BiSbSe2I2 [No. 26] was studied in HSE06@PBE, where its calculated VBM–CBM gap equals 2.02 eV. The (11-20) facet of CoCuSi4 [No. 166] (slab thickness = 3.8 Å) was studied in SevenNet-0 (machine-learned potential), where its surface energy γ equals 1.01 J m⁻². Cu_i⁰ in ZnAlInSe4 [No. 82] (35-atom host supercell) was studied in DFT (r2SCAN), where its maximum host-atom displacement equals 0.093 Å. Within PBEsol+D3(BJ), the (110) facet of GaSb (gallium(III) antimonide) [No. 123] (slab thickness = 11.6 Å) is found to have an electronic density of states near the Fermi level (within about 0.2 eV) of 0.455 states/eV per atom. Within PBE+D3(BJ), the (010) facet of GaAl3As3Sb [No. 8] (slab thickness = 10.2 Å) is found to have an ionisation energy of 5.09 eV. Within rev-vdW-DF2, a 2D sheet of GeSb2STe3 [No. 160] (2-layer stack) is found to have a mean nearest-neighbour distance of 2.892 Å, a vertical distance between the top and bottom atoms of 24.07 Å and an average interlayer spacing of 13.49 Å. Ta3Zr2NbN3 [Cm] was studied in MACE-MPA-0 (machine-learned potential), where its G_H equals 89.31 GPa, its Young's modulus (Voigt–Reuss–Hill average) equals 237.7 GPa, its max. Γ phonon freq. (computed cell) equals 527.2 cm^-1, its E_mix (ref. TaNbN and TaZrN, both P31m) equals -9.817 meV/atom, its isotropic Poisson ratio (VRH) equals 0.331 and its speed of sound (longitudinal, polycrystalline) equals 5.649 km s⁻¹. Within DFT (LDA), the (001) facet of Zr2N [No. 136] (slab thickness = 4.9 Å) is found to have an electronic density of states near the Fermi level (within about 0.2 eV) of 0.963 states/eV per atom.